According to LDA, LaScY2O6 (R3) has a formation energy from the elements of -3.79 eV atom⁻¹. According to MACE-MPA-0 (machine-learned potential), TaCoAl (Cmmm) (remark: without LO-TO splitting) has a highest-frequency Γ mode without LO–TO splitting of 335 cm-1. According to PBE, MnCoAs (Pnma) has a V/N of 12.9 A^3/atom. According to PBE, a 2D sheet of Ta2NiSe5 (TNSe) (in-plane strain: +1.5%, biaxial) has a workfunction of 5.04 eV.